Simulation summary

| Crystal | Method | Remark | Result |
|---|---|---|---|
| CuAlTe₂(110) (I4̄2d) with an AlInAs₂(100) (P4̄m2) [zincblende (110)] overlayer | r2SCAN+rVV10 with dielectric-dependent hybrid r2SCAN band edges | not checked against measurements | valence band offset of AlInAs₂ with respect to CuAlTe₂ -0.24 eV; conduction band offset of AlInAs₂ with respect to CuAlTe₂ -0.88 eV |
| Ba0.5Pb0.5Zr0.5Sn0.5O3/LaLuO3 on Ba0.5Pb0.5Zr0.5Sn0.5O3(001) | a dielectric-dependent hybrid + SOC | this method failed a lab check: barrier for electrons | conduction band offset of LaLuO₃ with respect to Ba₀.₅Pb₀.₅Zr₀.₅Sn₀.₅O₃ 2.284 eV |
| Al(111)/Ti-terminated Ti₂SC(0001) (211 MAX structure) | r2SCAN+rVV10 | - | interfacial work of separation 3.52 J/m2; adhesion energy W_ad (capped at twice the metal's surface energy) 2.06 J/m2; Young's contact angle 0 °; interface distance d_int 2.35 Å |
| film of a-Hf₀.₈Mg₀.₂O₁.₁N₀.₄₇ on 4H-SiC | r2SCAN with hybrid band edges | a learned potential made the glass | valence band offset of 4H-SiC with respect to Hf₀.₈Mg₀.₂O₁.₁N₀.₄₇ 1.061 eV |